At the DFT (PBEsol) level, tetragonal lithium thallium iodide (Li₂TlI₃) [P4̄m2] (at 3 GPa) shows a lowest optical phonon at the zone centre (negative if imaginary) of 15.86 cm⁻¹, a mean electronic relative permittivity of 4.926, a long-wavelength refractive index (mean over directions) of 2.220 and a birefringence (extraordinary less ordinary index) of -0.107. At the r2SCAN meta-GGA level, monoclinic strontium silver nitride (Sr₆AgN) [C2/m] shows a lowest optical phonon at the zone centre (negative if imaginary) of 49.08 cm⁻¹. At the r2SCAN meta-GGA level, monoclinic TaVPd₁₀ intermetallic [C2/m] shows a lowest optical phonon at the zone centre (negative if imaginary) of 73.46 cm⁻¹. At the DFT (PBEsol) level, rhombohedral Sr₂BiSbO₆ [R3̄] shows a lowest optical phonon at the zone centre (negative if imaginary) of 73.20 cm⁻¹. At the r2SCAN meta-GGA level, rhombohedral indium gallium selenide (In₃GaSe₆) [R3] (on the lattice of In3GaS6) shows a lowest optical phonon at the zone centre (negative if imaginary) of 47.34 cm⁻¹. According to r2SCAN meta-GGA, cubic TiCo₂In intermetallic [Fm3̄m] (on the lattice of HfCo2In) (remark: doubtful) has a lowest optical phonon at the zone centre (negative if imaginary) of 156.7 cm⁻¹. According to rVV10, trigonal Ga₅Al₃TeSe₇ [P3m1] (-0.75% biaxial strain in the (0001) plane) has a lowest optical phonon at the zone centre (negative if imaginary) of 12.42 cm⁻¹. According to rVV10, 3R-tantalum disulfide (-1% uniaxial strain along [0001]) has a lowest optical phonon at the zone centre (negative if imaginary) of 216.0 cm⁻¹.